First-principles data

FeRu2Sc3 in P4/mmm (under 12 GPa) was studied in DFT-PBEsol, where its magnetic moment per atom equals 0.15 μB/atom.